First-principles data

r²SCAN+rVV10 run on 6-atom zinc cluster supported on hydroxylated α-Al2O3(0001) bearing 15.3 bridging OH per square nanometre, lowest flat-lying form (remark: the flat form isn't level) finished: shortest intracluster Zn–Zn distance = 2.50 Å, shortest bond length to surface O = 2.22 Å, total Bader charge of the cluster = 0.13 e, net Hirshfeld spin moment of the cluster = 0.0 Bohr magnetons, binding energy of the cluster to the surface, relative to the free cluster in the same frozen geometry (positive if bound) = 1.84 eV
r²SCAN+rVV10 run on a 2-atom Zn cluster on monolayer 1T-HfS2, lowest heaped or upright form finished: shortest intracluster Zn–Zn distance = 2.45 Å, shortest bond length to surface S = 2.43 Å, total Bader charge of the cluster = 0.79 e, net Hirshfeld spin moment of the cluster = 0.6 Bohr magnetons, binding energy of the cluster to the surface, relative to the free cluster in the same frozen geometry (positive if bound) = 0.88 eV
r²SCAN+rVV10 run on Zn_4 adsorbed on a 2D h-BN monolayer, lowest flat-lying form finished: shortest intracluster Zn–Zn distance = 2.65 Å, shortest bond length to surface B = 3.33 Å, total Bader charge of the cluster = 0.06 e, net Hirshfeld spin moment of the cluster = 0.0 Bohr magnetons, binding energy of the cluster to the surface, relative to the free cluster in the same frozen geometry (positive if bound) = 0.63 eV
r²SCAN+rVV10 run on a 5-atom Zn cluster on Si(111), with one CH3 on each top Si atom, lowest heaped or upright form finished: shortest intracluster Zn–Zn distance = 2.56 Å, shortest bond length to surface H = 2.98 Å, total Bader charge of the cluster = 0.06 e, net Hirshfeld spin moment of the cluster = 0.0 Bohr magnetons, binding energy of the cluster to the surface, relative to the free cluster in the same frozen geometry (positive if bound) = 0.45 eV